formula & space group & theory & result \\
\hline
C$_{16}$H$_{17}$N$_{5}$O$_{2}$ & Cc, No. 9 & r²SCAN+rVV10 & nearest neighbours (H–N) 1.02 Å; nearest neighbours (C–H) 1.08 Å; nearest neighbours (C–O) 1.22 Å; nearest neighbours (C–N) 1.32 Å; nearest neighbours (N–N) 1.37 Å \\
Bi$_{7}$Cs$_{3}$Se$_{12}$ & Cm, No. 8 & r²SCAN+rVV10 & nearest neighbours (Bi–Se) 2.77 Å; nearest neighbours (Cs–Se) 3.54 Å \\